Calculated properties

| crystal | system | functional | remark | intensity-weighted average harmonic wavenumber [1/cm] |
|---|---|---|---|---|
| α-cristobalite SiO2(101) with 4.9 single silanols per nm² | band of the Hf-O stretch of OH bonded to Hf (mixed with the bend of OH bonded to Hf; the 3rd highest in wavenumber of 3 such; 2 modes per cell) at the reacting site before the step Hf-O-H* + ZnEt2 → Hf-O-ZnEt* + C2H6 (earlier: HfCl4 binds at O-H and loses Cl as HCl, then H2O replaces the grafted group's Cl with OH, releasing HCl (three times)), 1.6 nm² cell | PBEsol | such values missed their lab check in r2SCAN+rVV10 | 532 |